Computed values

Crystal; Case; Theory; Remark; Lost infrared intensity, normalised to one cell and quoted for a single line of matching height [km/mol]
alpha-cristobalite SiO₂ (101) surface carrying 4.9 × 10¹⁴ single silanols/cm²; "loss peak (mostly the O-H stretch of weakly hydrogen-bonded OH bonded to Si; the lower in wavenumber of 2 such) in the infrared difference spectrum (after less before, reacting groups only, field normal to the surface, 20 cm-1 line width) of the step O-H* + SiMe3(OMe) → O-SiMe2(OMe)* + CH4, supercell cross-section 1.6 nm²"; r²SCAN+rVV10; "not checked against measurements; the product may have lower forms"; 36
bare a-InGaZnO₄; "loss peak (mostly the symmetric C-H stretch of CH3 bonded to Al; the lower in wavenumber of 2 such) in the infrared difference spectrum (after less before, reacting groups only, field normal to the surface, 20 cm-1 line width) of the step AlMe2* → AlMe* + Me* (earlier: AlMe3 monomer dissociates at its bond to Me), supercell cross-section 1.2 nm²"; r²SCAN+rVV10; "not checked against measurements; one small patch, and a learned potential made the glass; the product may have lower forms"; 4.4